DFT results

Within DFT-LDA, cerium hexaboride (CeB₆) (space group Pm3̄m) is found to have an energy of formation of -0.50 eV per atom. Experiment gives it a formation enthalpy of -351.6 kJ/mol (298 K). Within GGA-PBEsol, TaVO₅ (space group Pmm2) is found to have an energy of formation of -2.58 eV per atom. Within r²SCAN+rVV10, ordered W₀.₂₅Mo₀.₇₅Te₂ (space group Pmm2) is found to have an energy of formation of -0.25 eV per atom. HfTiCN (space group P3m1) was studied in PW91, where its energy of formation equals -1.30 eV per atom. Within optB86b-vdW, Sc₂Nb₂AuAg (space group P1̄) (P1̄-ordered) (remark: doubtful: it includes the strain energy of another functional's geometry) is found to have an energy of formation of -0.13 eV per atom. Within GGA-PBE, Ca₃Ti₂SnO₉ (space group Cm) is found to have an energy of formation of -2.79 eV per atom. Ti₂TaMoSi₄ (space group Pmm2) was studied in r²SCAN+rVV10 (remark: doubtful: it includes the strain energy of another functional's geometry), where its energy of formation equals -0.37 eV per atom. Within r²SCAN, Y4Sb2Se3 (space group P-43m) (remark: doubtful: it includes the strain energy of another functional's geometry) is found to have an energy of formation of -1.22 eV per atom. Within PET-OMat-S (machine-learned potential), RbHf₂PCl₆ (space group P4/mmm) is found to have an energy of formation of -1.12 eV per atom. Tl₂SbBi (space group P4/mmm) was studied in PET-OMat-S (machine-learned potential) (remark: doubtful: it includes the strain energy of another functional's geometry), where its energy of formation equals 0.03 eV per atom. Within DFT-LDA, NaPF4 (space group R-3m) is found to have an energy of formation of -2.27 eV per atom. Within PET-OMAD-S (machine-learned potential), Al₆P₅As (space group C222) is found to have an energy of formation of -0.54 eV per atom. In2AsSb (space group P4mm) (started as P4mm) was studied in r²SCAN, where its energy of formation equals -0.05 eV per atom. Within r²SCAN+rVV10, NaCl-type tin selenide (remark: doubtful: it includes the strain energy of another functional's geometry) is found to have an energy of formation of -0.45 eV per atom. As measured, SnSe (Pnma) has a formation enthalpy of -88.7 kJ/mol. Within r²SCAN, Ge₂SbScTe₅ (space group P3m1) (remark: doubtful: it includes the strain energy of another functional's geometry) is found to have an energy of formation of -0.43 eV per atom. SnSi6C7 (space group R3m) was studied in GGA-PBE (remark: doubtful: it includes the strain energy of another functional's geometry), where its energy of formation equals 0.01 eV per atom. NbSbI (space group P-6m2) was studied in rSCAN (remark: doubtful: it includes the strain energy of another functional's geometry), where its energy of formation equals -0.13 eV per atom. Within r²SCAN, Sc₂Ge₂S₅ (space group P3̄m1) (remark: doubtful: it includes the strain energy of another functional's geometry) is found to have an energy of formation of -1.26 eV per atom. Within PBE+D3(BJ), HfSeTe (space group P3m1) is found to have an energy of formation of -1.07 eV per atom. Within GGA-PBEsol, NaMo₂O₄ (space group Fd3̄m) (remark: not the ground state) is found to have an energy of formation of -1.64 eV per atom. Within WC, Pb₃S₂Se (space group P3̄m1) (remark: doubtful: it includes the strain energy of another functional's geometry) is found to have an energy of formation of -0.53 eV per atom. Within GGA-PBE, cation-ordered wurtzite Zn₃WN₄ (remark: doubtful: it includes the strain energy of another functional's geometry) is found to have an energy of formation of -0.24 eV per atom. Zr₅C₂N₃ (space group R3̄m) was studied in GGA-PBEsol, where its energy of formation equals -1.59 eV per atom. Within MS2, NaAu3O2 (space group P-3m1) (remark: doubtful: it includes the strain energy of another functional's geometry) is found to have an energy of formation of -0.03 eV per atom.